DFT results

Ta2C (Fd-3m) by rMS-RPBEl => N(E) within ~0.4 eV of E_F 0.653 states/eV per atom
LaRu2Zn2C (P4/mmm, tetragonal) by HSE06 => softest optical mode frequency at q = 0 (negative if unstable) 111.1 1/cm
Mo2NiGa (F-43m, cubic) by HSE06 (remark: doubtful: a missing or small moment may come from starting with too little spin, or none) => N(E) within ~0.2 eV of E_F 0.668 states/eV per atom, average v_F 3.508 10⁵ m/s
Be5Se2Te3 (I-4m2), at 12 GPa by r2SCAN => softest optical mode frequency at q = 0 (negative if unstable) 73.67 1/cm, lattice thermal conductivity (κ_xx + κ_yy + κ_zz)/3 at room temperature 57.73 W m⁻¹ K⁻¹, lattice thermal conductivity perpendicular to the c axis at room temperature 67.16 W m⁻¹ K⁻¹, average κ_L at room temperature (isotopically pure) 82.99 W m⁻¹ K⁻¹
NbWMo2Si8 (Pmmm) by HSEsol => volume per atom 13.4 Å³ per atom
BiSbSe3 (Pmn21) by r2SCAN+rVV10 => hole eff. mass (directional harmonic avg.) 0.827 m0
ordered Sn0.5Ge0.4Si0.1 (Imm2, orthorhombic), at a pressure of 6 GPa by GFN1-xTB (tight binding) => volume per atom 26.0 Å³ per atom
ScHf3Ti2 (P-62m, hexagonal) by MACE-MPA-0 (machine-learned potential) => formation enthalpy 0.03 eV atom⁻¹